DFT results

DFT (r2SCAN) gives Nb12MoO33 [P1] (remark: without LO-TO splitting) a maximum zone-center phonon frequency (no LO-TO splitting) of 1008 1/cm.
DFT (r2SCAN) gives F<sub>6</sub>SnTi [Fm-3m] (remark: has imaginary modes; without LO-TO splitting) a maximum zone-center phonon frequency (no LO-TO splitting) of 615 1/cm.
r2SCAN+rVV10 gives I<sub>3</sub>NbO [C2] (remark: without LO-TO splitting) a maximum zone-center phonon frequency (no LO-TO splitting) of 576 1/cm.
r2SCAN+U gives BaDy<sub>2</sub>NiO<sub>5</sub> [Immm] (remark: without LO-TO splitting) a maximum zone-center phonon frequency (no LO-TO splitting) of 776 1/cm.